First-principles data

r2SCAN run on BaTiO2(O2) [P4bm] finished: atomic volume = 14.7 Å³ per atom